{"compound": "hexagonal Sr₂NiZn₂P₃", "space_group": "P6₃/mmc", "method": "r²SCAN", "N_4d(EF) of Sr in states/(eV·Sr atom)": 0.12, "N_3d(EF) of Ni in states/(eV·Ni atom)": 1.23, "N_3d(EF) of Zn in states/(eV·Zn atom)": 0.001, "N_3p(EF) of P in states/(eV·P atom)": 0.19}
{"compound": "hexagonal Sr₂CaAg₆", "space_group": "P6/mmm", "method": "r²SCAN", "average QTAIM charge of Sr [e]": 1.38, "average QTAIM charge of Ca [e]": 1.43, "average QTAIM charge of Ag [e]": -0.70}